DFT results

crystal & functional & remark & work of separation [J/m²] & work of adhesion (limited to the metal's work of cohesion) [J/m²] & contact angle [degrees] \\
\hline
TaN (10−11) (ε-TaN structure) covered by Li (110) & r²SCAN+rVV10 & this method failed its lab check & 2.27 & 1.10 & 0 \\